Simulation summary

## FeB-type zirconium monosilicide(010) surface, 3.8 Å slab
PBE results
remark: doubtful: it includes the strain energy of another functional's geometry
surface energy γ: 1.89 J/m^2

## rocksalt lead selenide(001) surface in Fm-3m, no. 225, 18.5 Å slab
WC results
remark: doubtful: it includes the strain energy of another functional's geometry
surface energy γ: 0.27 J/m^2

## zincblende mercury telluride(110) surface, 14.0 Å slab
PBEsol results
surface energy γ: 0.18 J/m^2

## iridium(110) surface, 8.2 Å slab
PBEsol results
surface energy γ: 3.35 J/m^2

## W$_2$Mo$_5$(100) surface in C2/m, no. 12, 4.7 Å slab
PET-OMAD-S (machine-learned potential) results
surface energy γ: 3.51 J/m^2

## NbC in P63/mmc, (10-10) surface, 21.6 Å film
PET-MAD-S 1.6 (machine-learned potential) results
surface energy γ: 2.80 J/m^2
measured: NbC (Fm-3m): mean surface energy 2.35 J/m²

## Ag2S in Cmcm, (010) surface, 3.7 Å film
PBE results
surface energy γ: 0.08 J/m^2

## PdNi(11-20) surface in R-3m, no. 166, 5.4 Å slab
PBEsol results
remark: doubtful: it includes the strain energy of another functional's geometry
surface energy γ: 2.30 J/m^2

## SnSi$_4$C$_3$Ge$_2$(11-20) surface in P3m1, no. 156, 6.9 Å slab
PET-OMAD-S (machine-learned potential) results
surface energy γ: 0.82 J/m^2

## tetragonal Ba122(100) surface, 7.9 Å slab
MACE-MPA-0 (machine-learned potential) results
surface energy γ: 0.93 J/m^2

## rutile MoO2 in P42/mnm, (100) surface, 11.7 Å film
PBEsol results
remark: doubtful: it includes the strain energy of another functional's geometry
surface energy γ: 1.39 J/m^2

## ZrTa$_2$(100) surface in I4/mmm, no. 139, 8.4 Å slab
EAM (force field) results
surface energy γ: 2.10 J/m^2